## decomposition of chemisorbed or physisorbed CH3C(CH2)NC to surface-bound CH2C(CH2)NC and H on Ni/Si-terminated NiSi(111)
rev-vdW-DF2 results
remark: not checked against measurements; the surface itself rearranges
reaction energy (each species adsorbed separately): 0.11 eV

## bare (110) face of NiAl, Si atom (bonded to 2 Cl, and to 2 Ni of the surface) of intact adsorbed SiCl2, areal coverage of 1.08 per square nanometer
RPBE ΔSCF on r2SCAN+rVV10 geometries results
remark: not checked against measurements
core-level Si 2p3/2 binding-energy shift (relative to Si bonded to 2 Cl in gaseous SiCl2, after adding the adsorbate-free surface's work function): -3.95 eV

## monoclinic HfO2 (space group P21/c), Fe on Hf's site, charge +2, spin 3, about C1 symmetry, nucleus: O with 1 Fe at 1.80 Å and 2 Hf at 2.16 to 2.18 Å, 1.8 Å from the atom with the most spin
HSE06 results
remark: a lower, rearranged state exists
principal ¹⁷O hyperfine value (smallest in size): 1.43 MHz
principal ¹⁷O hyperfine value (middle in size): -4.74 MHz
principal ¹⁷O hyperfine value (largest in size): -12.2 MHz
core-polarization part of the isotropic ¹⁷O hyperfine coupling: 2.99 MHz

## gaseous Rh(MeCp)(CO)2, name: dicarbonyl(methylcyclopentadienyl)rhodium
binary-encounter-Bethe (BEB) theory on Hartree-Fock orbitals with an ωB97M-V threshold results
remark: not checked against measurements; Hartree-Fock's electronic state may differ from DFT's
total electron-impact ionization cross section at 8 eV: 0.112 Å²
total electron-impact ionization cross section at 10 eV: 0.633 Å²
total electron-impact ionization cross section at 12 eV: 1.50 Å²
total electron-impact ionization cross section at 15 eV: 3.26 Å²
total electron-impact ionization cross section at 20 eV: 7.32 Å²
total electron-impact ionization cross section at 30 eV: 14.4 Å²

## Ti-doped polar orthorhombic HfO2 (Pca2₁) with Ti on 12.5% of cation sites, unstressed, a single quasi-random Hf28Ti4O64 supercell, uniform P reversal in which polar and spacer layers trade places
r²SCAN results
remark: not checked against measurements
switching barrier: 27.2 meV per formula unit
energy of the reversed state relative to the start, with the dopants left in place: -1.0 meV per formula unit
spontaneous polarization (half the charge switched along c): 49.7 μC/cm²

## AlCl3 adsorbed on a free monolayer of MoS2, with one top S in 16 missing, coverage 0.72 per nm², intact
RPA@PBEsol//r2SCAN+rVV10 results
remark: not checked against measurements; counts from the monomer, though the vapour can be largely dimers
adsorption energy (negative if bound): -0.69 eV

## the gas-phase dissociative electron attachment e⁻ + Ti(NMe2)(OH) → Ti(NMe2) + OH⁻
B2GP-PLYP-D3(BJ)//ωB97X-D3(BJ) results
remark: not checked against measurements; a ground state's spin is unsure
thermochemical threshold energy at 0 K: 3.57 eV

## one nitrogen atom incorporated on the aluminum sublattice in the outermost plane of the aluminum-terminated (100) face of RuAl, N shifts off the site during geometry optimization
rev-vdW-DF2 results
height of N above the clean surface's top atoms: -1.04 Å
displacement of N from the lattice site: 1.04 Å
distance from N to the nearest Al: 1.98 Å
distance from N to the nearest Ru: 2.03 Å
Bader charge of N: -1.22 e
largest displacement of a host atom: 0.21 Å